DFT results

LC-ωPBE-D3(BJ)/SMD//B3LYP-D4 gives H<sub>2</sub>O<sub>2</sub>-mediated cleavage of the Hf–N bond in aqueous solution (O–O bond preserved, oxidised hafnium nitride surface modelled as a HfF<sub>3</sub>-NH<sub>2</sub> cluster) (3 additional explicit water molecules, 1 M etchant, pathway in which the metal first binds the incoming group) (remark: this method missed its lab check; includes the metal's uptake of water; the metal may hold too few waters) a Gibbs energy of the reactant complex relative to the separated reactants (25 °C) of -149.2 kJ/mol, a Gibbs energy of the first transition state relative to the separated reactants (Hf-O forms, 25 °C) of -123.8 kJ/mol, a Gibbs energy of the first intermediate relative to the separated reactants (with the bond whole and a new group other than water on the metal, 25 °C) of -135.9 kJ/mol, a Gibbs energy of the second transition state relative to the separated reactants (3 H transfers, 25 °C) of -124.7 kJ/mol, a Gibbs energy of the second intermediate relative to the separated reactants (with the bond whole and a new group other than water on the metal, 25 °C) of -160.1 kJ/mol and a Gibbs energy of the third transition state relative to the separated reactants (Hf-N breaks and H transfer, 25 °C) of -110.2 kJ/mol.
RPBE//rev-vdW-DF2 predicts that the reaction Al(CH3CH(CH2)CH3)3* → Al(CH3CH(CH2)CH3)2* + CH3CH(CH2)CH3* on Al/Ni-terminated NiAl(110) precovered with 1.8 dmap per nm² (1.64 nm² cell, dmap: 1-dimethylamino-2-propoxide) (remark: the layer rearranges into a higher form than its reference, and a lower one may exist; the search may have missed a lower arrangement of the layer; it binds differently on the clean surface) has an energy of the transition state less that on the clean surface, both relative to the gas of 1.99 eV.